Calculated properties

1. β-Si₃N₄(0001) slab terminated by 6.0 NH₂ and 6.0 NH per square nanometer of surface, Si atom (in C4H12NSi; bonded to N and 2 C, and to N of the surface) of the adsorbed product of the step N-H* + SiMe2(NMe2)2 → N-SiMe2(NMe2)* + HNMe2, coverage 0.67 per nm²: r²SCAN on r²SCAN+rVV10 geometries (remark: the product may have lower forms) Bader charge of Si (ground state) 2.95 e, Bader charge of Si (with the core hole, counting its charge) 2.49 e, adsorbate's gain of Bader electrons with the core hole (which overstates the charge transfer) 0.30
2. bare Si(100), with buckled dimers (p(2×2)), surface Si atom (bonded to 3 Si, and to C of the adsorbate; 0.3 Å below the adsorbate-free surface's top heavy atom; one of 2 alike) beside intact adsorbed C2H4, coverage 0.85 per nm²: r²SCAN on r²SCAN+rVV10 geometries Bader charge of Si (ground state) 0.65 e, Bader charge of Si (with the core hole, counting its charge) -0.80 e, range of the initial-state Si 2p3/2 shifts over the like atoms (highest less lowest) 0.27 eV
3. surface of dried amorphous SiO₂, with exposed Si atoms under strain and 1.4 free OH per square nanometre, surface Si atom (bonded to 4 O, and to O of the adsorbate; 1.5 Å below the adsorbate-free surface's top heavy atom) beside intact adsorbed benzaldehyde, coverage 0.69 per nm²: r²SCAN on r²SCAN+rVV10 geometries (remark: one small patch, and a learned potential made the glass; the surface is metastable, as it has a lower form; at best metastable, as a reacted form is lower) Bader charge of Si (ground state) 3.23 e, Bader charge of Si (with the core hole, counting its charge) 3.35 e